Relaxed structures from a DFT study of N on Ge's site at the 90° Shockley partial in Ge (Fd-3m)

They can include metastable forms and reference structures, such as a clean host or a free molecule. Learned potentials proposed many of the starting structures, and made any amorphous part.

The defect in the dipole's cell (Ge575N, charge -1), relaxed in r2SCAN:
576
Lattice="19.6782 -19.7375 0.0104 21.9969 19.7375 -0.0297 0 0 16.0607" pbc="T T T"
Ge 20.499 -16.858 0.007
Ge 22.78 -16.018 0.01
Ge 22.692 -13.559 0.008
Ge 18.036 -12.75 0.007
Ge 24.971 -12.69 0.008
Ge 11.002 -10.325 0.008
Ge 18.016 -10.281 0.007
Ge 24.949 -10.248 0.008
Ge 20.34 -9.454 0.008
Ge 20.379 -6.991 0.013
Ge 27.276 -6.989 0.008
Ge 8.614 -6.151 0.005
Ge 15.732 -6.167 0.004
Ge 22.705 -6.162 0.012
Ge 29.579 -6.191 0.031
Ge 29.635 -3.754 0.049
Ge 15.839 -3.694 0.007
Ge 22.819 -3.702 0.018
Ge 3.828 -2.881 0.014
Ge 18.214 -2.882 0.011
Ge 25.151 -2.872 0.015
Ge 18.534 -0.428 0.019
Ge 25.48 -0.427 -0.003
Ge 1.119 0.412 0.016
Ge 20.873 0.414 0.006
Ge 28.17 2.804 0.003
Ge 7.672 2.921 -0.006
Ge 21.157 2.868 0.012
Ge 14.359 3.021 0.02
Ge 30.608 3.476 -0.009
Ge 23.505 3.697 0.014
Ge 16.662 3.766 0.008
Ge 30.65 6.011 -0.009
Ge 16.72 6.204 0.006
Ge 23.612 6.159 0.006
Ge 32.984 6.897 -0.022
Ge 19.027 7.005 0.002
Ge 25.954 6.969 0.01
Ge 25.983 9.438 -0.001
Ge 19.046 9.453 -0.002
Ge 28.318 10.248 0.004
Ge 14.445 10.298 -0.001
Ge 21.351 10.28 -0.008
Ge 14.408 12.743 0.01
Ge 21.313 12.737 -0.017
Ge 28.292 12.729 -0.01
Ge 23.619 13.562 -0.017
Ge 23.521 16.023 -0.024
Ge 31.918 -2.938 0.149
Ge 3.488 -0.417 0.074
Ge 7.949 0.45 0.07
Ge 13.93 0.642 0.28
Ge 32.377 -0.55 0.533
Ge 11.608 0.649 1.308
Ge 34.671 -0.618 1.704
Ge 11.043 3.003 1.842
Ge 12.199 -6.091 1.941
Ge 12.237 -3.582 1.875
Ge 39.304 0.404 1.924
Ge 8.714 7.071 1.94
Ge 17.018 -16.865 1.996
Ge 19.318 -16.025 2.01
Ge 19.223 -13.566 2.011
Ge 26.122 -13.525 2
Ge 14.492 -12.811 2.01
Ge 21.527 -12.736 2.012
Ge 14.498 -10.312 2.006
Ge 21.5 -10.278 2.013
Ge 28.377 -10.245 1.987
Ge 9.839 -9.454 2.018
Ge 16.837 -9.471 2.018
Ge 30.691 -9.491 2.007
Ge 23.804 -9.439 2.017
Ge 30.688 -7.074 2.016
Ge 16.877 -6.99 2.023
Ge 23.837 -6.987 2.02
Ge 9.845 -6.94 2.007
Ge 19.224 -6.173 2.022
Ge 26.146 -6.166 2.015
Ge 5.036 -3.695 2.028
Ge 19.336 -3.704 2.031
Ge 26.244 -3.713 2.025
Ge 35.21 -2.992 1.985
Ge 21.687 -2.876 2.024
Ge 7.357 -2.83 2.04
Ge 14.683 -2.819 1.992
Ge 21.96 -0.419 2.025
Ge 28.774 -0.437 2.038
Ge 24.32 0.411 1.998
Ge 4.261 2.886 2.01
Ge 17.721 2.881 2.022
Ge 24.65 2.863 2.021
Ge 34.147 3.506 1.984
Ge 20.045 3.702 2.022
Ge 27.039 3.656 2.025
Ge 6.505 3.77 1.979
Ge 13.272 3.902 2
Ge 34.149 6.028 1.984
Ge 27.123 6.129 2.015
Ge 20.147 6.16 2.012
Ge 13.296 6.309 2.01
Ge 29.497 6.883 2.021
Ge 15.604 7.049 2.006
Ge 22.469 6.99 2.013
Ge 29.511 9.397 2.003
Ge 15.602 9.481 2.003
Ge 22.5 9.453 2.004
Ge 17.901 10.282 2.001
Ge 24.823 10.275 2.004
Ge 17.858 12.725 1.99
Ge 24.795 12.743 1.995
Ge 20.145 13.559 1.985
Ge 27.119 13.57 1.999
Ge 20.043 16.011 1.969
Ge 22.322 16.847 1.975
Ge 21.974 19.307 1.966
Ge 32.972 -6.269 2.085
Ge 32.959 -3.85 2.128
Ge 28.553 -2.904 2.054
Ge 15.185 -0.386 2.091
Ge 4.665 0.434 2.079
Ge 17.503 0.422 2.05
Ge 31.693 2.714 2.1
Ge 7.081 -0.357 2.193
Ge 31.093 0.306 2.411
Ge 11.746 -0.358 3.613
Ge 35.752 0.339 3.771
Ge 11.135 -2.769 3.911
Ge 38.163 -0.441 3.907
Ge 9.885 3.856 3.863
Ge 9.871 6.279 3.924
Ge 20.499 -16.854 4.016
Ge 22.78 -16.013 4.024
Ge 15.721 -13.593 4.012
Ge 22.684 -13.561 4.021
Ge 18.041 -12.756 4.018
Ge 24.972 -12.728 4.017
Ge 11.006 -10.316 4.023
Ge 18.02 -10.289 4.02
Ge 24.938 -10.284 4.019
Ge 20.342 -9.462 4.022
Ge 27.23 -9.464 4.003
Ge 13.334 -9.438 4.005
Ge 20.38 -7 4.025
Ge 27.237 -7.037 4.019
Ge 13.353 -6.931 3.985
Ge 29.545 -6.302 4.018
Ge 22.7 -6.166 4.027
Ge 8.685 -6.066 4.027
Ge 15.716 -6.135 4.029
Ge 29.571 -3.897 4.036
Ge 36.33 -3.767 4.01
Ge 15.794 -3.651 4.04
Ge 22.809 -3.709 4.03
Ge 8.672 -3.54 4.021
Ge 3.798 -2.889 4.019
Ge 18.19 -2.865 4.04
Ge 25.131 -2.884 4.029
Ge 3.458 -0.425 4.018
Ge 25.354 -0.426 4.034
Ge 1.122 0.419 3.98
Ge 27.668 0.375 4.027
Ge 35.478 2.809 3.961
Ge 14.293 2.912 3.986
Ge 21.166 2.87 4.032
Ge 7.619 3.017 4.014
Ge 16.606 3.717 4.022
Ge 23.514 3.698 4.028
Ge 37.798 3.675 3.974
Ge 16.694 6.174 4.017
Ge 23.622 6.165 4.02
Ge 32.995 6.91 4.003
Ge 19.008 6.981 4.015
Ge 25.968 6.98 4.019
Ge 12.159 7.074 4.018
Ge 19.034 9.433 4.005
Ge 12.153 9.491 4.024
Ge 26.001 9.457 4.01
Ge 14.468 10.243 4.031
Ge 21.337 10.269 4.008
Ge 28.349 10.268 4.011
Ge 21.301 12.728 3.995
Ge 28.342 12.773 4.001
Ge 16.718 13.526 4.008
Ge 23.605 13.552 3.996
Ge 23.501 16.011 3.983
Ge 18.898 16.847 3.978
Ge 18.505 -0.411 4.106
Ge 14.042 0.447 4.071
Ge 20.876 0.415 4.068
Ge 28.161 2.808 4.061
Ge 30.607 3.561 4.134
Ge 30.643 6.062 4.076
Ge 14.452 12.66 4.051
Ge 31.803 -3.005 4.15
Ge 8.048 0.627 4.298
Ge 31.229 -0.662 4.715
Ge 10.358 0.64 5.344
Ge 28.942 -0.644 5.827
Ge 34.914 -0.455 5.903
Ge 39.35 0.407 5.911
Ge 10.919 2.984 5.873
Ge 17.011 -16.868 6.017
Ge 19.313 -16.032 6.027
Ge 19.22 -13.571 6.03
Ge 26.119 -13.51 6.04
Ge 14.55 -12.749 6.021
Ge 21.524 -12.744 6.032
Ge 14.527 -10.27 6.011
Ge 21.492 -10.286 6.033
Ge 28.384 -10.256 6.006
Ge 9.839 -9.457 6.035
Ge 16.86 -9.451 6.026
Ge 23.796 -9.457 6.028
Ge 30.684 -9.458 6.04
Ge 16.895 -6.98 6.026
Ge 23.821 -7.009 6.035
Ge 30.682 -7.038 6.048
Ge 9.845 -6.948 6.032
Ge 19.237 -6.168 6.032
Ge 26.126 -6.203 6.028
Ge 12.194 -6.098 6.01
Ge 26.192 -3.767 6.04
Ge 5.014 -3.713 6.018
Ge 19.35 -3.705 6.035
Ge 12.225 -3.592 5.988
Ge 28.495 -3.023 6.027
Ge 21.698 -2.874 6.04
Ge 35.175 -2.925 5.999
Ge 7.316 -2.825 6.015
Ge 4.262 2.898 6.022
Ge 17.704 2.878 6.036
Ge 24.643 2.872 6.046
Ge 13.23 3.747 6.004
Ge 20.038 3.695 6.034
Ge 27.018 3.677 6.048
Ge 34.313 3.654 6.011
Ge 6.513 3.792 6.041
Ge 27.114 6.146 6.037
Ge 34.229 6.13 6.006
Ge 13.264 6.194 6.013
Ge 20.142 6.157 6.026
Ge 8.729 7.048 5.96
Ge 15.573 6.993 6.031
Ge 22.466 6.983 6.025
Ge 15.592 9.433 6.041
Ge 22.496 9.446 6.016
Ge 29.503 9.425 6.035
Ge 17.896 10.246 6.014
Ge 24.819 10.266 6.016
Ge 17.87 12.688 5.999
Ge 24.786 12.733 6.005
Ge 20.149 13.555 6.002
Ge 27.107 13.556 6.002
Ge 20.063 16.013 5.987
Ge 22.342 16.85 5.993
Ge 22.035 19.317 5.964
Ge 32.986 -6.279 6.064
Ge 32.963 -3.865 6.09
Ge 14.64 -2.817 6.074
Ge 6.795 -0.386 6.122
Ge 22.004 -0.422 6.067
Ge 4.486 0.428 6.055
Ge 17.333 0.43 6.116
Ge 24.343 0.419 6.07
Ge 31.992 2.786 6.122
Ge 29.477 6.927 6.066
Ge 14.903 -0.347 6.214
Ge 32.641 0.382 6.373
Ge 10.225 -0.39 7.622
Ge 10.852 -2.804 7.917
Ge 36.052 0.377 7.881
Ge 9.886 3.846 7.915
Ge 20.499 -16.857 8.038
Ge 22.78 -16.018 8.04
Ge 15.734 -13.571 8.036
Ge 22.692 -13.559 8.04
Ge 18.052 -12.74 8.041
Ge 24.972 -12.69 8.04
Ge 11.008 -10.313 8.044
Ge 18.024 -10.272 8.04
Ge 24.95 -10.247 8.039
Ge 13.345 -9.464 8.023
Ge 20.346 -9.449 8.042
Ge 27.252 -9.426 8.015
Ge 13.381 -6.973 8.002
Ge 20.383 -6.986 8.046
Ge 27.278 -6.986 8.034
Ge 15.737 -6.162 8.037
Ge 22.708 -6.16 8.046
Ge 8.613 -6.149 8.036
Ge 36.342 -3.801 7.974
Ge 8.528 -3.67 8.025
Ge 15.844 -3.69 8.041
Ge 3.829 -2.88 8.044
Ge 18.22 -2.878 8.047
Ge 25.15 -2.874 8.047
Ge 25.566 -0.434 8.015
Ge 38.351 -0.437 7.957
Ge 28.005 0.335 7.953
Ge 28.222 2.801 8.016
Ge 35.523 2.81 8.019
Ge 7.668 2.92 8.025
Ge 21.158 2.868 8.047
Ge 37.823 3.7 8.014
Ge 16.659 3.768 8.042
Ge 16.718 6.205 8.041
Ge 23.61 6.159 8.039
Ge 9.863 6.27 7.971
Ge 33 6.914 8.017
Ge 19.025 7.006 8.033
Ge 25.952 6.969 8.042
Ge 12.161 7.05 8.016
Ge 25.981 9.44 8.03
Ge 12.156 9.475 8.026
Ge 19.046 9.453 8.028
Ge 14.459 10.266 8.05
Ge 21.35 10.282 8.023
Ge 28.314 10.258 8.032
Ge 21.313 12.739 8.013
Ge 28.288 12.736 8.018
Ge 16.727 13.504 7.998
Ge 23.618 13.565 8.014
Ge 23.522 16.025 8.008
Ge 18.908 16.833 7.99
Ge 29.585 -6.184 8.054
Ge 22.817 -3.698 8.051
Ge 29.632 -3.74 8.066
Ge 31.955 -3.004 8.125
Ge 3.487 -0.415 8.106
Ge 18.546 -0.425 8.063
Ge 1.118 0.412 8.051
Ge 7.942 0.45 8.098
Ge 20.892 0.413 8.062
Ge 14.356 3.02 8.052
Ge 30.654 3.498 8.108
Ge 23.505 3.696 8.051
Ge 30.664 6.029 8.062
Ge 14.435 12.699 8.074
Ge 13.925 0.641 8.312
Ge 32.531 -0.668 8.608
Ge 11.603 0.649 9.338
Ge 34.817 -0.639 9.705
Ge 12.236 -3.581 9.906
Ge 11.04 3.003 9.874
Ge 17.039 -16.862 10.042
Ge 19.333 -16.02 10.048
Ge 19.231 -13.561 10.047
Ge 26.125 -13.518 10.033
Ge 14.501 -12.809 10.044
Ge 21.534 -12.731 10.046
Ge 14.502 -10.309 10.039
Ge 21.506 -10.273 10.046
Ge 28.382 -10.231 10.022
Ge 30.691 -9.463 10.045
Ge 23.81 -9.434 10.049
Ge 9.845 -6.934 10.039
Ge 26.155 -6.16 10.045
Ge 12.199 -6.088 9.973
Ge 35.259 -3.02 9.998
Ge 14.683 -2.818 10.024
Ge 24.431 0.398 10.048
Ge 39.347 0.41 10.006
Ge 4.261 2.89 10.042
Ge 24.67 2.857 10.045
Ge 34.18 3.5 10.033
Ge 27.057 3.635 10.043
Ge 6.506 3.774 10.011
Ge 13.269 3.901 10.032
Ge 34.159 6.028 10.018
Ge 27.128 6.119 10.037
Ge 20.145 6.162 10.043
Ge 13.296 6.307 10.045
Ge 15.605 7.043 10.048
Ge 22.466 6.992 10.043
Ge 8.716 7.081 9.974
Ge 29.505 9.423 10.033
Ge 22.498 9.455 10.034
Ge 17.904 10.279 10.034
Ge 24.821 10.278 10.034
Ge 17.865 12.721 10.025
Ge 24.794 12.745 10.026
Ge 20.152 13.555 10.022
Ge 27.116 13.575 10.029
Ge 20.051 16.006 10.007
Ge 22.329 16.847 10.013
Ge 22.003 19.309 10.024
Ge 16.841 -9.468 10.051
Ge 9.839 -9.447 10.051
Ge 16.882 -6.986 10.056
Ge 23.845 -6.983 10.052
Ge 30.688 -7.037 10.058
Ge 32.978 -6.252 10.119
Ge 19.23 -6.169 10.057
Ge 5.033 -3.692 10.059
Ge 19.346 -3.7 10.066
Ge 26.245 -3.712 10.054
Ge 21.703 -2.872 10.064
Ge 28.555 -2.91 10.081
Ge 7.355 -2.828 10.071
Ge 28.889 -0.475 10.102
Ge 15.181 -0.385 10.122
Ge 22.029 -0.42 10.066
Ge 4.662 0.436 10.114
Ge 17.497 0.424 10.082
Ge 17.72 2.882 10.053
Ge 20.043 3.704 10.053
Ge 29.486 6.921 10.052
Ge 15.607 9.472 10.055
Ge 32.989 -3.824 10.153
Ge 7.079 -0.356 10.225
Ge 31.755 2.623 10.198
Ge 31.26 0.114 10.508
Ge 11.743 -0.358 11.642
Ge 11.133 -2.768 11.941
Ge 35.702 0.305 11.851
Ge 9.885 3.859 11.895
Ge 15.718 -13.603 12.047
Ge 13.332 -9.44 12.036
Ge 27.256 -9.413 12.036
Ge 13.353 -6.932 12.016
Ge 36.338 -3.781 12.048
Ge 38.14 -0.446 11.956
Ge 1.137 0.423 12.035
Ge 35.487 2.779 12.003
Ge 14.293 2.91 12.016
Ge 7.619 3.019 12.045
Ge 23.52 3.695 12.05
Ge 37.8 3.665 12.012
Ge 23.622 6.163 12.045
Ge 9.872 6.284 11.955
Ge 32.993 6.909 12.031
Ge 19.008 6.984 12.048
Ge 25.968 6.975 12.041
Ge 12.159 7.08 12.048
Ge 19.035 9.435 12.04
Ge 26.001 9.455 12.035
Ge 21.339 10.269 12.041
Ge 28.343 10.282 12.04
Ge 21.304 12.727 12.032
Ge 28.339 12.782 12.031
Ge 16.719 13.52 12.04
Ge 23.607 13.552 12.031
Ge 23.5 16.01 12.022
Ge 18.901 16.846 12.014
Ge 20.51 -16.849 12.056
Ge 22.79 -16.003 12.06
Ge 22.697 -13.548 12.054
Ge 18.039 -12.758 12.052
Ge 24.986 -12.706 12.05
Ge 11.007 -10.317 12.053
Ge 18.022 -10.29 12.053
Ge 24.961 -10.254 12.052
Ge 20.345 -9.459 12.054
Ge 20.39 -6.995 12.058
Ge 27.284 -6.97 12.053
Ge 22.714 -6.157 12.061
Ge 29.594 -6.175 12.06
Ge 8.683 -6.062 12.058
Ge 15.716 -6.136 12.06
Ge 15.795 -3.652 12.07
Ge 22.837 -3.698 12.067
Ge 29.655 -3.731 12.081
Ge 8.671 -3.538 12.052
Ge 3.797 -2.889 12.056
Ge 18.192 -2.865 12.07
Ge 25.171 -2.868 12.075
Ge 31.883 -2.709 12.084
N 31.875 -0.79 12.075
Ge 3.467 -0.424 12.062
Ge 18.512 -0.411 12.127
Ge 25.509 -0.422 12.099
Ge 14.037 0.446 12.1
Ge 20.888 0.414 12.083
Ge 28.18 2.812 12.084
Ge 21.171 2.87 12.056
Ge 30.584 3.598 12.127
Ge 16.606 3.714 12.055
Ge 30.639 6.088 12.08
Ge 16.696 6.169 12.053
Ge 12.152 9.5 12.055
Ge 14.461 10.265 12.069
Ge 14.44 12.691 12.097
Ge 27.899 0.352 12.164
Ge 8.049 0.629 12.329
Ge 10.359 0.641 13.374
Ge 34.626 -0.507 13.897
Ge 32.045 0.062 13.856
Ge 10.92 2.984 13.902
Ge 14.512 -12.793 14.049
Ge 14.508 -10.301 14.04
Ge 28.388 -10.244 14.035
Ge 12.193 -6.098 14.039
Ge 12.224 -3.593 14.016
Ge 35.184 -2.917 14.027
Ge 7.317 -2.825 14.047
Ge 39.322 0.4 13.955
Ge 31.87 2.624 14.027
Ge 34.226 3.548 14.02
Ge 13.232 3.746 14.032
Ge 34.181 6.056 14.032
Ge 13.265 6.194 14.039
Ge 8.732 7.058 13.989
Ge 22.499 9.444 14.046
Ge 17.894 10.25 14.047
Ge 24.822 10.262 14.045
Ge 17.865 12.692 14.038
Ge 24.789 12.73 14.036
Ge 20.146 13.555 14.036
Ge 27.108 13.555 14.037
Ge 20.053 16.012 14.027
Ge 22.334 16.85 14.029
Ge 22.018 19.315 14.003
Ge 17.009 -16.873 14.053
Ge 19.312 -16.032 14.061
Ge 19.221 -13.57 14.062
Ge 26.123 -13.504 14.071
Ge 21.528 -12.736 14.063
Ge 21.503 -10.275 14.063
Ge 9.837 -9.458 14.062
Ge 16.845 -9.469 14.055
Ge 23.81 -9.435 14.058
Ge 30.684 -9.438 14.064
Ge 16.887 -6.993 14.055
Ge 23.85 -6.981 14.066
Ge 30.676 -7.014 14.075
Ge 9.844 -6.949 14.061
Ge 19.233 -6.174 14.061
Ge 26.162 -6.15 14.065
Ge 32.943 -6.166 14.067
Ge 5.015 -3.714 14.052
Ge 19.35 -3.71 14.064
Ge 26.276 -3.702 14.081
Ge 32.922 -3.713 14.106
Ge 21.701 -2.875 14.068
Ge 28.592 -2.874 14.092
Ge 14.637 -2.818 14.103
Ge 29.237 -0.488 14.111
Ge 22.008 -0.423 14.078
Ge 4.497 0.431 14.092
Ge 17.329 0.428 14.136
Ge 24.35 0.415 14.071
Ge 4.268 2.901 14.056
Ge 17.707 2.874 14.065
Ge 24.643 2.87 14.068
Ge 20.041 3.695 14.059
Ge 27.015 3.678 14.07
Ge 6.518 3.797 14.073
Ge 27.11 6.146 14.059
Ge 20.144 6.158 14.055
Ge 29.469 6.937 14.077
Ge 15.572 6.998 14.06
Ge 22.469 6.981 14.053
Ge 15.589 9.441 14.07
Ge 29.499 9.43 14.057
Ge 6.802 -0.385 14.157
Ge 14.9 -0.348 14.239
Ge 10.23 -0.39 15.653
Ge 10.853 -2.805 15.947
Ge 35.866 0.335 15.87
Ge 9.888 3.847 15.943
Ge 27.249 -9.427 16.045
Ge 13.377 -6.98 16.029
Ge 36.311 -3.791 16.024
Ge 38.224 -0.441 15.952
Ge 27.869 0.354 15.997
Ge 35.471 2.782 16.032
Ge 37.782 3.68 16.033
Ge 9.865 6.271 15.998
Ge 12.163 7.05 16.039
Ge 12.156 9.474 16.044
Ge 16.712 13.516 16.031
Ge 18.879 16.84 16.021
Ge 15.714 -13.589 16.062
Ge 13.338 -9.473 16.05
Ge 8.53 -3.672 16.055
